Calculated properties

[PBEsol+DMFT] tetragonal TiErGe (P4/nmm, #129), (100) facet, film thickness 4.0 Å: maximum dynamically screened moment of a d shell in the paramagnetic state = 0.653 μ_B, largest instantaneous d-electron local moment = 1.741 μ_B, quasiparticle mass enhancement 1/Z = 1.455
[PBEsol+DMFT] Heusler Co2MnGa (Fm-3m), Rh substituting for Co, 1 in 16: maximum dynamically screened moment of a d shell in the paramagnetic state = 3.300 μ_B, largest instantaneous d-electron local moment = 3.510 μ_B
[PBEsol+DMFT] triclinic WNb3O6 (P1, #1) (remark: doubtful: the cell's symmetry or starting geometry may have kept it from a lower structure): maximum dynamically screened moment of a d shell in the paramagnetic state = 0.292 μ_B, largest instantaneous d-electron local moment = 1.575 μ_B
[PBEsol+DMFT] CaRuC (P4/nmm): maximum dynamically screened moment of a d shell in the paramagnetic state = 0.000 μ_B, largest instantaneous d-electron local moment = 1.484 μ_B, quasiparticle mass enhancement 1/Z = 1.046
[PBEsol+DMFT] hexagonal VNb2TaN4 (P-6m2, #187), neutral vacancy on the vanadium sublattice, 32-atom supercell: maximum dynamically screened moment of a d shell in the paramagnetic state = 0.503 μ_B, largest instantaneous d-electron local moment = 1.741 μ_B
[PBEsol+DMFT] monoclinic Cu3Ag3Co2 (C2/m, #12): maximum dynamically screened moment of a d shell in the paramagnetic state = 1.349 μ_B, largest instantaneous d-electron local moment = 1.773 μ_B, quasiparticle mass enhancement 1/Z = 4.104
[PBEsol+DMFT] tetragonal NiPt4Fe4 (I4/mmm, #139): maximum dynamically screened moment of a d shell in the paramagnetic state = 2.456 μ_B, largest instantaneous d-electron local moment = 2.739 μ_B
[PBEsol+DMFT] baddeleyite-type TiO2 (P21/c), Sn substituting for Ti, 1 in 8: maximum dynamically screened moment of a d shell in the paramagnetic state = 0.043 μ_B, largest instantaneous d-electron local moment = 1.165 μ_B
[PBEsol+DMFT] Co3Pd (Pm-3m), (111) surface, 4.1 Å film: maximum dynamically screened moment of a d shell in the paramagnetic state = 1.595 μ_B, largest instantaneous d-electron local moment = 1.871 μ_B, quasiparticle mass enhancement 1/Z = 5.471
[PBEsol+DMFT] monoclinic VWS2Se2 (Pm, #6), neutral S interstitial, 24-atom supercell: maximum dynamically screened moment of a d shell in the paramagnetic state = 0.549 μ_B, largest instantaneous d-electron local moment = 1.849 μ_B
[PBEsol+DMFT] tetragonal GaCo2Y2 (P4/mbm, #127), neutral vacancy on the Ga sublattice, 30-atom supercell: maximum dynamically screened moment of a d shell in the paramagnetic state = 0.351 μ_B, largest instantaneous d-electron local moment = 1.455 μ_B
[PBEsol+DMFT] rhombohedral IrV2C (R3m, #160): maximum dynamically screened moment of a d shell in the paramagnetic state = 0.126 μ_B, largest instantaneous d-electron local moment = 1.773 μ_B, quasiparticle mass enhancement 1/Z = 1.137